Calculated properties

Task: estimate the r2SCAN meta-GGA result for fluorine interstitial (F_i) in amorphous Ga₂O₃ (E_F = E_CBM, μ = ½E(F₂)) (remark: a learned potential made the glass; not checked against measurements).
Answer: standard deviation of the formation energy over sites, charge state -1 0.24 eV

Q: What does HSE06 hybrid DFT give for H interstitial in 3:2:1 (In:Ga:Zn) amorphous In-Ga-Zn oxide (E_F = E_CBM, μ = ½E(H₂)) (remark: a learned potential made the glass; not checked against measurements; some of its traps are shallow in r2SCAN, and may ionise in a larger cell)?
A: The standard deviation of the formation energy over sites, charge state -1 is 0.45 eV.

Task: estimate the r2SCAN meta-GGA result for a-InGaZnO₄ (cooled at 270 K/ps) with interstitial Cl (E_F = E_CBM, μ = ½E(Cl₂)) (remark: a learned potential made the glass; not checked against measurements).
Answer: standard deviation of the formation energy over sites, charge state -1 0.46 eV

Task: estimate the HSE06 (relaxed in HSE06) result for a substitutional fluorine impurity (F_O) in amorphous In-Ga-Zn-O of composition In:Ga:Zn = 3:1:2 (Fermi level at the conduction-band minimum, relative to ½F₂ and ½O₂) (remark: a learned potential made the glass; not checked against measurements; some sites trap no further electrons).
Answer: standard deviation of the formation energy over sites, charge state +1 0.37 eV

Q: What does HISS give for a substitutional fluorine impurity (F_O) in amorphous In-Ga-Zn-O of composition In:Ga:Zn = 1:3:2 (Fermi level at the conduction-band minimum, relative to ½F₂ and ½O₂) (remark: a learned potential made the glass; not checked against measurements; some of its traps are shallow in r2SCAN, and may ionise in a larger cell)?
A: The standard deviation of the formation energy over sites, charge state -1 is 0.48 eV.

Q: What does HSE06 hybrid DFT give for H interstitial in 2:3:1 (In:Ga:Zn) amorphous In-Ga-Zn oxide (E_F = E_CBM, μ = ½E(H₂)) (remark: a learned potential made the glass; not checked against measurements)?
A: The standard deviation of the formation energy over sites, charge state +1 is 0.23 eV and the standard deviation of E_form across sites for q = -1 (only the hydride included at q = -1) is 0.34 eV.

Task: estimate the DD-PBE0 result for H interstitial in 5:1:3 (In:Ga:Zn) amorphous In-Ga-Zn oxide (E_F = E_CBM, μ = ½E(H₂)) (remark: a learned potential made the glass; not checked against measurements).
Answer: standard deviation of the formation energy over sites, charge state +1 0.26 eV and standard deviation of E_form across sites for q = -1 (only the hydride included at q = -1) 0.21 eV

Task: estimate the DD-PBE0 result for a-In-Zn-O (In:Zn = 1:5) containing an O_i defect (E_F = E_CBM, μ = ½E(O₂)) (remark: a learned potential made the glass; not checked against measurements, and a related check on crystals missed).
Answer: standard deviation of the formation energy over sites, charge state 0 0.21 eV and standard deviation of the formation energy over sites, charge state -2 0.47 eV

Task: estimate the HSE06 hybrid DFT result for single hydrogen atom at an oxygen vacancy site in amorphous In-Ga-Zn oxide, cation ratio In:Ga:Zn = 1:2:1 (Fermi level at the conduction-band minimum, relative to ½O₂ and ½H₂) (remark: a learned potential made the glass; not checked against measurements).
Answer: standard deviation of the formation energy over sites, charge state +1 0.32 eV

Q: What does DD-PBE0 give for a substitutional fluorine impurity (F_O) in amorphous In-Ga-Zn-O of composition In:Ga:Zn = 2:2:1 (Fermi level at the conduction-band minimum, relative to ½F₂ and ½O₂) (remark: a learned potential made the glass; not checked against measurements; some sites trap no further electrons)?
A: The standard deviation of the formation energy over sites, charge state +1 is 0.26 eV.

Task: estimate the HSE06 (relaxed in HSE06) result for an O vacancy holding one H in amorphous In-Ga oxide (In:Ga = 1:1) (Fermi level at the conduction band minimum, against ½O2 and ½H2) (remark: a learned potential made the glass; not checked against measurements).
Answer: standard deviation of the formation energy over sites, charge state +1 0.39 eV

Task: estimate the r2SCAN meta-GGA result for single hydrogen atom at an oxygen vacancy site in amorphous In-Ga-Zn oxide, cation ratio In:Ga:Zn = 2:1:2 (Fermi level at the conduction-band minimum, relative to ½O₂ and ½H₂) (remark: a learned potential made the glass; not checked against measurements; some of its traps are shallow in r2SCAN, and may ionise in a larger cell).
Answer: standard deviation of the formation energy over sites, charge state -1 0.50 eV

Q: What does HISS give for a-In-Zn-O (In:Zn = 1:2) containing an O_i defect (E_F = E_CBM, μ = ½E(O₂)) (remark: a learned potential made the glass; not checked against measurements, and a related check on crystals missed)?
A: The standard deviation of the formation energy over sites, charge state 0 is 0.25 eV and the standard deviation of the formation energy over sites, charge state -2 is 0.50 eV.

Task: estimate the DD-PBE0 result for the Cl-for-O substitution in amorphous In-Zn oxide with 1 In to every 1 Zn (Fermi level at the conduction-band minimum, relative to ½Cl₂ and ½O₂) (remark: a learned potential made the glass; not checked against measurements; the sites that gave a value needn't be typical; some sites trap no further electrons; some of its traps are shallow in r2SCAN, and may ionise in a larger cell).
Answer: standard deviation of the formation energy over sites, charge state -1 0.81 eV

Q: What does DD-PBE0 give for a-Ga-Zn-O (Ga:Zn = 1:5) containing an Cl_i defect (E_F = E_CBM, μ = ½E(Cl₂)) (remark: a learned potential made the glass; not checked against measurements)?
A: The standard deviation of the formation energy over sites, charge state -1 is 0.34 eV.

Q: What does HSE06 hybrid DFT give for Cl interstitial in 4:2:3 (In:Ga:Zn) amorphous In-Ga-Zn oxide (E_F = E_CBM, μ = ½E(Cl₂)) (remark: a learned potential made the glass; not checked against measurements)?
A: The standard deviation of the formation energy over sites, charge state -1 is 0.48 eV.